Simulation summary

one N atom replacing one O atom in amorphous In-Zn oxide (In:Zn atomic ratio 2:1), O site, first-shell In at 2.13, 2.17, 2.18 and 2.24 Å in the undefected cell / DD-PBE0 (remark: a learned potential made the glass; not checked against measurements, and a related check on crystals missed; one site in one model) / reaction energy of filling the O vacancy (negative if favourable) (from ½N2, charge +2 when empty and -1 when filled, Fermi level at the conduction band minimum) 1.92 eV
substitutional Cl at the O site in amorphous Ga2O3, at the oxygen site whose three bonds to gallium measured 1.81, 1.87 and 1.92 Å before defect formation / HISS (remark: a learned potential made the glass; not checked against measurements; one site in one model) / reaction energy of filling the O vacancy (negative if favourable) (from ½Cl2, charge 0 when empty and +1 when filled, Fermi level at the conduction band minimum) 0.76 eV / reaction energy of filling the O vacancy (negative if favourable) (from ½Cl2, charge +2 when empty and +1 when filled, Fermi level at the conduction band minimum) -0.96 eV
single N-for-O substitution in a low-density model of amorphous InGaZnO4 at 5.24 g/cm³, mean value over the sites / DD-PBE0 (remark: a learned potential made the glass; not checked against measurements, and a related check on crystals missed) / reaction energy of filling the O vacancy (negative if favourable) (from ½N2, charge 0 when empty and -1 when filled, Fermi level at the conduction band minimum) -0.34 eV / reaction energy of filling the O vacancy (negative if favourable) (from ½N2, charge +2 when empty and -1 when filled, Fermi level at the conduction band minimum) -1.77 eV
one N atom replacing one O atom in amorphous In-Ga oxide (In:Ga atomic ratio 1:5), at the oxygen site whose three bonds to gallium measured 1.87, 1.91 and 1.92 Å before defect formation / HISS (remark: a learned potential made the glass; not checked against measurements, and a related check on crystals missed; one site in one model) / reaction energy of filling the O vacancy (negative if favourable) (from ½N2, charge 0 when empty and -1 when filled, Fermi level at the conduction band minimum) -0.89 eV / reaction energy of filling the O vacancy (negative if favourable) (from ½N2, charge +2 when empty and -1 when filled, Fermi level at the conduction band minimum) -1.23 eV
one N atom replacing one O atom in amorphous In-Ga-Zn oxide (In:Ga:Zn atomic ratio 1:3:2), O position, pre-defect bond distances (Å): 1.85 (Ga), 2.06 (In), 2.12 (In), 2.47 (Zn) / r²SCAN (remark: a learned potential made the glass; not checked against measurements, and a related check on crystals missed; one site in one model) / reaction energy of filling the O vacancy (negative if favourable) (from ½N2, charge 0 when empty and -1 when filled, Fermi level at the conduction band minimum) 0.34 eV / reaction energy of filling the O vacancy (negative if favourable) (from ½N2, charge +2 when empty and -1 when filled, Fermi level at the conduction band minimum) -0.18 eV
one Cl atom replacing one O atom in amorphous In-Ga-Zn oxide (In:Ga:Zn atomic ratio 5:1:6), at the oxygen site whose three bonds to indium measured 2.14, 2.20 and 2.21 Å before defect formation / HISS (remark: a learned potential made the glass; not checked against measurements; one site in one model) / reaction energy of filling the O vacancy (negative if favourable) (from ½Cl2, charge 0 when empty and +1 when filled, Fermi level at the conduction band minimum) -1.50 eV / reaction energy of filling the O vacancy (negative if favourable) (from ½Cl2, charge +2 when empty and +1 when filled, Fermi level at the conduction band minimum) -1.71 eV
F on O's site in amorphous In2O3, at an O site originally bonded to In at 2.10 Å, In at 2.18 Å, In at 2.21 Å, In at 2.22 Å / HISS (remark: a learned potential made the glass; not checked against measurements; one site in one model) / reaction energy of filling the O vacancy (negative if favourable) (from ½F2, charge +2 when empty and +1 when filled, Fermi level at the conduction band minimum) -3.83 eV
one F atom replacing one O atom in amorphous In-Ga-Zn oxide (In:Ga:Zn atomic ratio 1:1:4), threefold O site in the pristine host, with Ga at 1.82 Å and Zn at 1.89 and 1.92 Å / r²SCAN (remark: a learned potential made the glass; not checked against measurements; one site in one model) / reaction energy of filling the O vacancy (negative if favourable) (from ½F2, charge 0 when empty and +1 when filled, Fermi level at the conduction band minimum) -4.68 eV / reaction energy of filling the O vacancy (negative if favourable) (from ½F2, charge +2 when empty and +1 when filled, Fermi level at the conduction band minimum) -4.81 eV